Calculated properties

According to r2SCAN+rVV10, Y6Te3Se2S (C2/m) has an ε″ (interband, 3 eV) of 3.3 and an ε″ (interband, 5 eV) of 7.6. At the r2SCAN+rVV10 level, FrHg5Cl11 (#12) shows a Hg–Cl nearest-neighbor distance of 2.32 Å and a Fr–Cl nearest-neighbor distance of 3.35 Å. At the DFT (r2SCAN) level, Pd4AgP (#15) shows a reflectance at a wavelength of 450 nm of 48 %, a reflectance at a wavelength of 550 nm of 51 %, a reflectance at a wavelength of 633 nm of 53 % and a reflectance at a wavelength of 650 nm of 53 %. At the DFT (r2SCAN) level, Sr2CaRh4Sn3 (#115) shows a B_0 of 87 GPa.